Computed values

DFT (PBE) gives Zn3Ga [Immm] (+2% biaxial strain in the (001) plane) an atomic volume of 16.7 A^3/atom.
rSCAN gives SnSi4C5 [P3m1] (+4.5% uniaxial strain along [11-20], other dimensions held) a computed direct gap Eg,dir of 2.856 eV.
r2SCAN+rVV10 predicts that a 2D sheet of Zr2SSe3 (remark: doubtful) has an effective mass of electrons of 0.45 m₀.
DFT (PBE) predicts that phenacite-type germanium nitride has an atomic volume of 12.7 A^3/atom.
PET-MAD-S 1.6 (machine-learned potential) gives InGa2P3 [Imm2] (at 8 GPa) an atomic volume of 20.1 A^3/atom.
DFT (PBE) predicts that TiCu [R-3m] has a density of electronic states g(E) within roughly 0.2 eV on either side of the Fermi level of 1.084 states/eV per atom and an average vF of 3.448 10⁵ m/s.
SevenNet-0+D3(BJ) (machine-learned potential) predicts that Sc2InN3 [Immm] has a VRH shear modulus G of 100.2 GPa, an E_VRH of 255.6 GPa, a Poisson's ratio (Hill) of 0.276, a speed of sound (longitudinal, polycrystalline) of 7.425 km s⁻¹, a shear sound speed (polycrystalline) of 4.133 km s⁻¹ and a Debye characteristic temperature from elastic data of 604.5 K.
DFT (PBEsol) gives Y2TlAs3 [P-6m2] a density of electronic states g(E) within roughly 0.2 eV on either side of the Fermi level of 0.320 states/eV per atom.